Simulation summary

Compound; Symmetry; Case; Functional; Remark; Result
Lu1 Na1 Se2; R-3m, No. 166; constrained to the NaGdSe2 lattice; PET-OMat-S (machine-learned potential); -; "elastic stiffness constant C44 15.74 GPa; Poisson's ratio (Voigt–Reuss–Hill average) 0.214; longitudinal wave velocity of the polycrystalline aggregate 3.236 km/s; transverse wave speed cT in a polycrystalline solid 1.952 km/s; θD^el 215.3 K"
Cd1 Co1 Sc3; P63/mmc, No. 194; -; MACE-MPA-0 (machine-learned potential); -; "elastic stiffness constant C44 26.60 GPa; Poisson's ratio (Voigt–Reuss–Hill average) 0.283; longitudinal wave velocity of the polycrystalline aggregate 4.009 km/s; transverse wave speed cT in a polycrystalline solid 2.205 km/s; θD^el 264.8 K"
Te; P3121, No. 152; uniaxially strained by +2.4% along [0001]; DFT (PBEsol); doubtful: it relaxed to a cell whose proportions differ from the given one's by over 8%; "energy difference ΔE with respect to the unstrained lattice 3.309 meV atom⁻¹; uniaxial normal stress (compression negative) 1.413 GPa"
BaBi2; C2/m; -; DFT-LDA; doubtful; electronic density of states near the Fermi level (within about 0.2 eV) 0.418 states/eV per atom
Al1 Ga3 S1 Se3; P3m1, No. 156; -; rev-vdW-DF2; doubtful; CBM effective mass 0.48 m_e
Ag2 Pd3; P4/mmm, No. 123; -; DFT-LDA; -; electronic density of states near the Fermi level (within about 0.2 eV) 0.848 states/eV per atom
Po1 S1 Zr1; Pnma, No. 62; -; PET-MAD-S 1.6+D3(BJ) (machine-learned potential); -; B0 28 GPa
Lu1 O1 P1 Zn1; R-3m, No. 166; uniaxially strained by -2.4% along [0001]; DFT (PBEsol); -; "energy difference ΔE with respect to the unstrained lattice 5.180 meV atom⁻¹; uniaxial normal stress (compression negative) -4.372 GPa"